Sn2Pt2NbSc (Pmn2_1), positive charge carriers (holes); HSE06+SOC; thermoelectric power (TEP) at 600 K with doping of 1e+18 per cubic centimetre 607 μV K⁻¹; thermoelectric power (TEP) at 600 K with doping of 1e+19 per cubic centimetre 410 μV K⁻¹; thermoelectric power (TEP) at 600 K with doping of 1e+20 per cubic centimetre 214 μV K⁻¹; thermoelectric power (TEP) at 600 K with doping of 1e+21 per cubic centimetre 60 μV K⁻¹